First-principles data

[transition-state theory on rev-vdW-DF2//r2SCAN+rVV10] hydroxylated m-HfO2(-111) (2.3 terminal OH/nm², 2.3 bridging OH/nm²), reaction MoO2Cl2 → MoO2Cl* + Cl* at a full inhibitor layer of (dimethylamino)trimethylsilane (bound by SiMe3(NMe2) + H* → SiC3H9* + C2H7N; 3.1 per nm²), 1.31 nm² slab cell, gas phase at 10 Pa (remark: not checked against measurements; from a constrained structure, not a true saddle; in the adsorbed product the ligand only bridges to the surface; the product can fall back, so it assumes a further step that takes 1 s; the top may be a constrained point on the way into the layer; the top of the way in, as none of the reaction's own was located; with estimated vibrations): log10 of the net rate per site in s⁻¹, ignoring competing reactions (250 °C) = -12.5, log10 of the net rate per site in s⁻¹, ignoring competing reactions (400 °C) = -12.7, log10 of the net rate per site in s⁻¹, ignoring competing reactions (550 °C) = -12.7
[transition-state theory on r2SCAN+rVV10] clean ruthenium (10-10) surface, reaction HfCl4 → HfCl3* + Cl* at a full inhibitor layer of (dimethylamino)trimethylsilane (bound by SiMe3(NMe2) → SiC5H14N* + ½ H2; 2.2 per nm²), less one molecule per cell,, 0.92 nm² slab cell, gas phase at 10 Pa (remark: not checked against measurements; r2SCAN+rVV10's magnetism here may be an artefact; the product can fall back, so it assumes a further step that takes 1 s; with estimated vibrations): log10 of the net rate per site in s⁻¹, ignoring competing reactions (150 °C) = 1.0, log10 of the net rate per site in s⁻¹, ignoring competing reactions (250 °C) = 0.9, log10 of the net rate per site in s⁻¹, ignoring competing reactions (350 °C) = 0.9
[transition-state theory on optB88-vdW//r2SCAN+rVV10] clean tungsten (110) surface, reaction Hf(NEtMe)4 → C12H31HfN4* + H* (by C-H scission; Hf(NEtMe)4 = tetrakis(ethylmethylamido)hafnium) at a full inhibitor layer of aniline (bound by aniline → C6H6N* + ½ H2; 2.7 per nm²), 1.48 nm² slab cell, gas phase at 10 Pa (remark: not checked against measurements; a product has no bond to the surface, and might desorb; assumes that the H is carried off; with estimated vibrations): log10 of the net rate per site in s⁻¹, ignoring competing reactions (150 °C) = -3.3, log10 of the net rate per site in s⁻¹, ignoring competing reactions (250 °C) = -4.1, log10 of the net rate per site in s⁻¹, ignoring competing reactions (350 °C) = -4.5
[transition-state theory on r2SCAN+rVV10] clean copper (111) surface, reaction [C6H6N]* + SiH(NMe2)3 → NMe2* + [C6H6N]SiH(NMe2)2 (SiH(NMe2)3 = tris(dimethylamino)silane) at a full inhibitor layer of aniline (bound by aniline → C6H6N* + ½ H2; 5.4 per nm²), less one molecule per cell,, 1.48 nm² slab cell, gas phase at 10 Pa (remark: not checked against measurements; a lower path may exist; a surface atom is drawn up, over an unknown barrier; an inhibitor lifts off the surface, over an unknown barrier; from a constrained structure, not a true saddle; the final products' energy is unknown; with estimated vibrations): log10 of the net rate per site in s⁻¹, ignoring competing reactions (150 °C) = -49.3, log10 of the net rate per site in s⁻¹, ignoring competing reactions (250 °C) = -40.3, log10 of the net rate per site in s⁻¹, ignoring competing reactions (350 °C) = -34.2
[transition-state theory on r2SCAN+rVV10] a-SiO2 with an OH site density of 4.1 sites/nm², reaction O-H* + HfCl4 → O-HfCl3* + HCl at a full inhibitor layer of (dimethylamino)dimethyl(octyl)silane (bound by SiMe2(nOct)(NMe2) + H* → SiC10H23* + C2H7N; 2.8 per nm²), 1.45 nm² slab cell, gas phase at 10 Pa (remark: not checked against measurements; one patch of a glass that a learned potential made; the slab has a lower form; with estimated vibrations): log10 of the net rate per site in s⁻¹, ignoring competing reactions (150 °C) = -18.3, log10 of the net rate per site in s⁻¹, ignoring competing reactions (250 °C) = -15.0, log10 of the net rate per site in s⁻¹, ignoring competing reactions (350 °C) = -12.8
[transition-state theory on optB88-vdW//r2SCAN+rVV10] pristine (100) surface of TiN, reaction [C3H4F3S]* + Ru(EtCp)2 → EtCp* + [C3H4F3S]Ru(EtCp) (Ru(EtCp)2 = bis(ethylcyclopentadienyl)ruthenium) at a full inhibitor layer of CF3C2H4SH (bound by CF3C2H4SH → C3H4SF3* + ½ H2; 5.6 per nm²), 1.78 nm² slab cell, gas phase at 10 Pa (remark: not checked against measurements; from a constrained structure, not a true saddle; the final products' energy is unknown; with estimated vibrations): log10 of the net rate per site in s⁻¹, ignoring competing reactions (150 °C) = -139.9, log10 of the net rate per site in s⁻¹, ignoring competing reactions (250 °C) = -113.3, log10 of the net rate per site in s⁻¹, ignoring competing reactions (350 °C) = -95.2